low-density amorphous structure of InGaZnO4 at 4.75 grams per cubic centimetre, O atom (bonded to 2 In, 1 Ga and 1 Zn; 3.91 Å from the defect) at interstitial H (charge +1; as a hydroxyl; nearest metals In at 2.6 Å, In at 2.6 Å, In at 3.0 Å, Ga at 3.0 Å and Zn at 3.3 Å) by r2SCAN (remark: such values missed their lab check; a learned potential made the glass) → oxygen-17 quadrupolar coupling C_Q -2.94 MHz, EFG tensor asymmetry 0.69